With r2SCAN (VASP), we obtain for Se on Si's site at the triple Shockley stacking fault (5,3) on (0001) in SiC in P63mc (4H polytype, Zhdanov numbers counted towards the Si face, charge 0) a Bader charge of Se (on the site nearest the fault plane) of 0.4 e, a shortest Se-C distance (on the site nearest the fault plane) of 1.941 Å, a displacement of Se off its site (on the site nearest the fault plane) of 0.51 Å, a Bader charge of Se (far from the fault) of 0.7 e, a shortest Se-C distance (far from the fault) of 1.990 Å and a displacement of Se off its site (far from the fault) of 0.05 Å.